{"formula": "4H-silicon carbide", "sg": "P6_3mc, No. 186", "case": "Ir atom occupying a Si lattice site, 4H polytype, charge 0, spin 1/2, on the hexagonal site of Si, about Cs symmetry, nucleus: Si with 4 C at 1.88 to 1.90 Å, 3.1 Å from the atom with the most spin, mean of 2 alike", "xc": "DFT-HSE06", "remark": "the isotropic part lacks core polarization", "²⁹Si isotropic hyperfine coupling constant [MHz]": -12.1, "²⁹Si anisotropic HFCC A_aniso (A∥ = A_iso + 2A_aniso) [MHz]": -0.78}
{"formula": "c-silicon", "case": "Re in an interstitial position, charge 0, spin 1/2, about D2 symmetry, nucleus: Si with 4 Si at 2.35 to 2.36 Å, 4.5 Å from the atom with the most spin, mean of 4 alike, the lower in axial coupling's size of 2 such", "xc": "DD-PBE0 on HSE06 geometries", "remark": "the isotropic part lacks core polarization", "²⁹Si isotropic hyperfine coupling constant [MHz]": -11.2, "²⁹Si anisotropic HFCC A_aniso (A∥ = A_iso + 2A_aniso) [MHz]": -0.46}